amorphous SiO2 with 4.1 OH per nm², reaction O-H* + O-Al(OH)2* → (O)2Al(OH)* + H2O (condensation; following O-H* + AlMe3 → O-AlMe2* + CH4 and then O-AlMe2* + H2O → O-AlMe(OH)* + CH4 and then O-AlMe(OH)* + H2O → O-Al(OH)2* + CH4; the grafted Al is bonded to one O and one OH of the surface), 1.45 nm² cell by HSE06-D3(BJ)//r²SCAN+rVV10 with a CCSD(T) cluster correction (remark: not checked against measurements; one patch of a glass that a learned potential made) -> activation energy E_a 0.73 eV, reverse activation energy relative to the adsorbed products 0.70 eV, maximum rise in energy from any state to a later one on the full reaction and desorption profile 1.52 eV
Ga dangling bond (backed by three N) with added SH near the interface of Al2SiO5 on GaN(0001), 0.8 Å deep in GaN, interface 1, Ga-face (0001) GaN/Al₂SiO₅ by r2SCAN (remark: one site in one model; the site was built around H, so may be tight; a lower structure may be missing; a nearby site is lower; a lower state of another sort isn't counted; its depth differs with its charge; not checked against measurements) -> E_B vs. free SH radical, positive if bound, constant charge +1 -0.89 eV
the reaction OC(O)CHC(O)O* → OC(O)CHCO* + O* on Pt(111) by rev-vdW-DF2 (remark: not checked against measurements) -> ΔE of reaction with adsorbates at infinite separation 0.01 eV
Rh in Fm3̄m, No. 225, vacancy-mediated scandium diffusion, Rh-site substitutional–vacancy pair, vacancy also on the Rh site by PBEsol on r²SCAN geometries (remark: the same calculation in r2SCAN missed its lab check on differences between solutes) -> intrinsic diffusion activation energy (equilibrium vacancies) 3.98 eV, activation energy of diffusion at a fixed vacancy concentration 1.82 eV
one HF molecule on free-standing monolayer h-BN with a 16-atom hole (four rings, fused as in pyrene) whose 10 rim atoms each carry one H, the relaxed defect's two sides differ, and one is called the upper, in its physisorption well on the upper side on the way in by r²SCAN+rVV10 -> height of its centre of mass above the sheet's mid-plane 0.06 Å, lateral COM distance from the defect centre 0.85 Å, acute angle between the line from the molecule's F to its H and the sheet's normal 88 degrees, net molecular charge (Bader) -0.02 e, smallest molecule–sheet H···H distance 1.81 Å, distance between the closest pair of molecule F and sheet H atoms 2.30 Å
non-crystalline In–Ga–Zn oxide with [In]:[Ga]:[Zn] = 5:1:3, Zn atom (neighbours O at 1.90, 1.94, 1.99 and 2.04 Å; nearest metal Zn at 3.08 Å; 2.09 Å from the defect) at an O vacancy (charge +2; the missing O was bonded to 3 In and 1 Zn; nearest metals Zn at 2.1 Å, In at 2.5 Å, In at 2.6 Å, In at 2.8 Å and Zn at 3.1 Å) by LAK ΔSCF on r²SCAN geometries (remark: not checked against measurements; a learned potential made the glass; includes a lasting rearrangement of the glass; without the cell's charged background, about 0.2 eV higher per unit of positive charge) -> Zn 2p XPS binding energy shift vs. the mean over Zn atoms in the defect-free film -0.63 eV
regular Si-Si bond with added O near the interface of Si₄O₅N₂ on Si(001), in the amorphous Si₄O₅N₂, 0.1 Å away from interface 2 by r2SCAN (remark: one site in one model; a lower state of another sort isn't counted; the defect moves or rebonds away from this site; not checked against measurements) -> energy of the passivation reaction with respect to free O₂ molecules, for a Fermi level at the center of the Si bandgap (negative values exothermic) -3.50 eV, passivation ΔE (exothermic negative) for reaction with H₂O giving off H₂, Fermi level at gap center of silicon -1.02 eV
monoclinic HfO₂, substitutional magnesium impurity at the hafnium site next to a substitutional tin impurity at the hafnium site, charge -2, atom: O with 2 Hf at 2.09 to 2.21 Å, 1 Sn at 2.12 Å and 1 Mg at 2.28 Å, 2.1 Å from the defect by PBEsol ΔSCF on r²SCAN geometries (remark: such values missed their lab check) -> O 1s BE shift referenced to the same crystallographic site in the pristine host -0.73 eV, O 1s binding energy minus its site-averaged value in the defect-free lattice -0.50 eV
vacancy-compensated N-doped tetragonal HfO₂ (P42/nmc), with N on 3.12% of anion sites and vacancies on 1.56% of O sites, clamping: polar-phase (001) plane at -2% biaxial strain, orientation: lowest in energy for this phase, cell: Hf₃₂O₆₁N₂ by r2SCAN (remark: not checked against measurements; the tetragonal cell is distorted, and is tetragonal only on average) -> mean high-frequency relative permittivity 4.80
ZrCp(NMe2)3 adsorbed on bare bixbyite Y2O3(111), coverage 0.52 per nm², intact by rev-vdW-DF2//r²SCAN+rVV10 (remark: not checked against measurements) -> adsorption energy E_ads (negative = exothermic) -2.41 eV
nitrogen substituting for silicon with added hydrogen close to the interface between HfO₂ and Si(001), in the silicon, 1.8 Å away from interface 1 with HfO₂, top (001) face by r2SCAN (remark: one site in one model; its depth differs with its charge; this method missed its lab check) -> length of the N-H bond, charge 0 1.035 Å, harmonic N–H stretching wavenumber in charge state 0 3162 1/cm, anharmonic N–H stretching frequency, charge state 0 2913 1/cm, harmonic N–²H stretching frequency, charge state 0 2310 1/cm, anharmonic N-deuterium stretching vibrational frequency in the 0 charge state 2179 1/cm
clean Ge(100)-p(2×2) surface with asymmetric dimers, adsorbed product of the step MoO2Cl* → MoO2* + Cl* (earlier: MoO2Cl2 dissociates at its bond to Cl), θ = 0.78 nm⁻² by r²SCAN on r²SCAN+rVV10 geometries (remark: the product may have lower forms) -> change in the vacuum energy level from the adsorbate-free to the adsorbate-covered surface 0.61 eV
anatase TiO₂, substitutional aluminum impurity at the titanium site, total magnetization (μB): 1 for q = 0, 0 for q = -1 by DD-r²SCAN + one-dimensional multiphonon theory with HSE06 coupling (remark: the same atoms are lower as another defect; the host also self-traps holes; from an extrapolated curve; near or past the s-wave limit, so it only shows fast capture; such values missed their lab check badly, and real capture can be far faster) -> σ_p (direct multiphonon, 300 K, q = -1) 6.4e-14 cm²
GaAs, substitutional beryllium impurity at the gallium site next to interstitial lithium, charge 0, C3v symmetry, atom: the defect's Li, with 1 Be, 3 Ga and 6 As as neighbours by r2SCAN (remark: may depend on the cell's size and k-points) -> ω_E (stiffest axis, all other atoms clamped) 331 1/cm, single-atom vibrational frequency along the axis of intermediate stiffness with all other atoms frozen 330 1/cm, Einstein wavenumber along the softest principal axis (all other atoms fixed) 330 1/cm
Zr in P6₃/mmc, No. 194, vacancy-mediated magnesium diffusion, Zr-site substitutional–vacancy pair, vacancy also on the Zr site by r2SCAN -> magnetic moment of Mg in the lowest-energy state 0 μ_B, defect-induced volume change upon relaxation, lowest-energy state -11.6 Å3, shortest Mg-Zr distance in the lowest-energy state 3.16 Å
interstitial Li in amorphous GeSe, charge state +1, E_F at midgap, averaged over the lowest-energy site of each cell by HSE06 on r²SCAN geometries (remark: not checked against measurements; a learned potential made the glass) -> formation energy with μ_Li set to the energy of an isolated Li atom -3.26 eV
Si(001)-2×1 with adsorbed H on all spectator sites, band of the Si-H stretch of SiH2 bonded to C and Cl (2 modes per cell) at the reacting site after the step SiH2Cl2(g) → SiH2Cl* + Cl* (at the two atoms of one dimer (bare Si and bare C)), 2.4 nm² supercell by PBEsol (remark: not checked against measurements; the product may have lower forms) -> IR intensity per cell with the field normal to the surface 4.2 km/mol
gaseous tert-butylamine (tBuNH2), N atom (bonded to 2 H and C), single molecule in vacuum by CCSD(T) with a fixed core hole on r²SCAN+rVV10 geometries -> ΔE_B(N 1s) relative to N bound to 3 H in NH₃(g) -0.88 eV
surface-fluorinated α-Al₂O₃(0001), 15.3 F nm⁻², reaction Al(SCH3)2* + F* + CH3SH(g) → Al(SCH3)3* + HF(g) at a top Al atom (originally bonded to 3 O and 3 F), surface unit cell of 1.37 nm² by HSE06-D3(BJ)//r²SCAN+rVV10 (remark: not checked against measurements; a state may be metastable) -> reaction energy of ligand uptake 1.87 eV
intermediate of the gas-phase ligand exchange Ti(N(CH3)2)2Cl2 + BH3 → TiH(N(CH3)2)2Cl + BH2Cl, S = 0, new bonds formed and old bonds not yet broken by PW6B95-D3(BJ)//ωB97X-D3(BJ) (remark: not checked against measurements) -> 298 K enthalpy referenced to the isolated reactants -71.0 kJ mol⁻¹
4H-SiC in P6₃mc, No. 186, silicon-on-carbon antisite defect next to a carbon vacancy, charge-state-specific ground-state geometry by HSE06 (remark: not checked against measurements) -> defect relaxation volume for q = 0 12.3 Å3, formation energy sensitivity to equibiaxial tensile strain in the (001) plane for the defect with charge 0, ∂E_form/∂ε -358 meV/%, dE_f/dε for uniaxial stress ∥ [100] (ε > 0 in tension, q = 0, min. over orientations) -213 meV/%, dE_f/dε for uniaxial stress ∥ [100] (ε > 0 in tension, q = 0, max. over orientations) 0 meV/%
gas-phase dissociative ionization e⁻ + Mo(NtBu)(NMe2) → Mo(NtBu) + NMe2⁺ (rearranged) + 2 e⁻ by PBE0-D3(BJ)//ωB97X-D3(BJ) (remark: not checked against measurements; a ground state's spin is unsure) -> thermodynamic threshold energy at 0 K 9.60 eV
m-ZrO₂, substitutional gallium impurity at the zirconium site next to a substitutional gallium impurity at the zirconium site, charge -1, spin 1/2, about C1 symmetry, nucleus: O with 4 Zr at 2.15 to 2.29 Å, 2.85 Å from the atom with the most spin by r²SCAN on HSE06 geometries (remark: this charge is never the stable one; in a test radical the isotropic part was over 25% off the all-electron value) -> a_iso(¹⁷O) -3.77 MHz, ¹⁷O dipolar hyperfine coupling T (A∥ = a_iso + 2T) -3.19 MHz
initially bare Mo(100), then modified (added F: 2.5 per nm²), recoil ejection of F from the surface, kick along the outward normal to the F atom, which has 2 F-Mo bonds to the surface and is outermost, 0.79 nm² cell at 0 K, one trajectory after a recoil of 5.9 eV by r²SCAN molecular dynamics (remark: the fragment may still share charge with the slab where its flight was stopped) -> force on F at 7.17 fs (positive back toward the surface) 2.73 eV/Å, force on F at 15.37 fs (positive back toward the surface) 2.35 eV/Å, force on F at 23.37 fs (positive back toward the surface) 1.76 eV/Å, force on F at 34.65 fs (positive back toward the surface) 1.13 eV/Å, force on F at 47.72 fs (positive back toward the surface) 0.48 eV/Å